DFT-HSE06 predicts that an O atom occupying a F lattice site (O_F) in cubic rubidium hexafluorotitanate(IV) (site fraction 1/24) has a theoretical gap between the highest occupied and lowest unoccupied levels of 2.794 eV, a total magnetic moment per cell of 1 μB and a highest spin magnetic moment among all atomic sites of 0.749 μB.
HSE12s gives a Se atom occupying a S lattice site (Se_S) in rhombohedral Hg2Cd2STe3 in R3m (site fraction 1/4) a theoretical gap between the highest occupied and lowest unoccupied levels of 0.194 eV.
DFT-r2SCAN predicts that a Pb atom occupying a Sn lattice site (Pb_Sn) in rhombohedral Sc3BSn in R-3m (site fraction 1/7) has a theoretical gap between the highest occupied and lowest unoccupied levels of 0.000 eV.
PBE0-1/3 predicts that a neutral La vacancy in LaSeCl in Pnma (24-atom cell) has a theoretical gap between the highest occupied and lowest unoccupied levels of 1.954 eV, a total magnetic moment per cell of 1 μB and a highest spin magnetic moment among all atomic sites of 0.194 μB.
TM gives Pb substituting for Ag in Ag2CdGeSe2Te2 in C2 (1 in 8) a theoretical gap between the highest occupied and lowest unoccupied levels of 0.000 eV.
HISS predicts that a neutral F interstitial (F_i) in triclinic Nb4VO12 in P1 (supercell size: 34 atoms) has a theoretical gap between the highest occupied and lowest unoccupied levels of 3.534 eV, a total magnetic moment per cell of 1 μB and a highest spin magnetic moment among all atomic sites of 0.830 μB.